| Formula | Symmetry | Theory | Result |
|---|---|---|---|
| Y2SiS | R-3m, No. 166 | r²SCAN+SOC | DOS within ~0.2 eV of E_F 0.232 states/eV per atom; mean magnitude of the group velocity on the Fermi surface 4.717 10⁵ m/s |
| MgLaCu2 | P63/mmc, No. 194 | DFT (LDA) | DOS within ~0.2 eV of E_F 0.750 states/eV per atom |
| Sc4CN | P2/m, No. 10 | DFT-r2SCAN | DOS within ~0.2 eV of E_F 0.730 states/eV per atom; polarization-averaged intraband plasma energy 2.875 eV; ρ × λ (directional average) 16.50 10⁻¹⁶ Ω m² |
| V6GeSn | Pm-3 | HSE12s | DOS within ~0.2 eV of E_F 1.066 states/eV per atom |